{"formula": "bare Pt(111)", "case": "surface Pt atom (bonded to H and 9 Pt; 0.1 Å above the adsorbate-free surface's top heavy atom; one of 3 alike) beside the adsorbed product of the step H2O → OH* + H* (H2O dissociates at a bond to H), coverage 0.94 per nm²", "xc": "r2SCAN on r2SCAN+rVV10 geometries", "remark": "the program warned about the relaxation's electronic state; the product may have lower forms", "ground-state q_Bader(Pt) [e]": -0.02, "Bader charge on Pt in the core-hole state, including the charge of the hole [e]": 0.04, "spread of initial-state Pt 4f7/2 binding-energy shifts over like sites (maximum minus minimum) [eV]": 0.05}